Computed values

Compound	Symmetry	Case	Functional	Remark	Ballistic Landauer conductance normalised to wire cross-sectional area (axial current, 300 K) [×10¹⁵ S/m²]
TaN	Fm-3m, cubic	isolated [110] wire in vacuum, 1.02 nm in diameter,, 24 atoms per repeat, as Ta12N12, in a competing spin state with moments of up to 0.43 μB that sum to 0.01 μB	r²SCAN	not checked against measurements; magnetic here, unlike the bulk, perhaps spuriously; another spin state competes	0.356
HfN	Fm-3m, cubic	isolated [110] wire in vacuum, 0.43 nm in diameter,, 4 atoms per repeat, as Hf2N2, in a competing nonmagnetic state	PBEsol on rescaled r2SCAN geometries	not checked against measurements; another spin state competes	2.15